Q: What does LAK with a full core hole on r²SCAN geometries give for an O atom (neighbours Ga at 1.83 Å (which has 4 O), Zn at 1.86 Å (4 O), In at 2.17 Å (6 O); 2.95 Å from the defect) at an O vacancy (charge 0; the missing O was bonded to 2 In and 1 Zn; nearest metals In at 1.6 Å, In at 2.3 Å, Ga at 2.8 Å, Zn at 2.9 Å and Ga at 3.4 Å) in amorphous In-Ga-Zn-O (In:Ga:Zn = 3:2:1) (remark: such values missed their lab check; a learned potential made the glass)?
A: The oxygen K-edge absorption threshold shift ΔE relative to the same atom in the absence of the defect is 0.06 eV and the defect-induced shift of the same atom's O K-edge absorption centroid is 0.18 eV.

Task: estimate the DFT (r2SCAN) result for the nitrogen–nitrogen complex (N_O–N_O) in rhombohedral lanthanum aluminum oxide (R-3c, no. 167) (charge +1, C1 symmetry, atom: the other of the defect's two N, with 1 N, 1 Al and 2 La as neighbours).
Answer: highest single-atom vibrational wavenumber with all other atoms frozen 754 cm-1, Einstein wavenumber along the intermediate principal axis (all other atoms fixed) 594 cm-1 and Einstein wavenumber along the softest principal axis (all other atoms fixed) 508 cm-1